crystal & system & theory & remark & result \\
\hline
bare AlN(10-10) & ordered monolayer of the phosphonic acid C12H24F3O3P (R-PO(OH)2 → RPO3H* + H*, R = 12,12,12-trifluorododecyl, H* on a surface anion), 4.32 molecules per nm², 2 per cell & r2SCAN+rVV10 on rev-vdW-DF2 geometries & not checked against measurements; protons moved, so the layer isn't quite the equation's product; the molecules pull a cation off the surface, and may etch it & ΔE$_{rxn}$ per molecule (vs uncoated surface + gas, negative if favourable) -6.97 eV \\
bare Ta(110) & ordered monolayer of the carboxylic acid C12H22O2 (R-COOH → RCOO* + ½ H2, R = undec-10-enyl), 3.72 molecules per nm², 2 per cell & rev-vdW-DF2 & not checked against measurements; a carboxylate has bent over, and binds through its carbon too & ΔE$_{rxn}$ per molecule (vs uncoated surface + gas, negative if favourable) -4.30 eV; monolayer formation energy per unit area from the uncoated surface and the gas (negative if favourable) -16.0 eV/nm² \\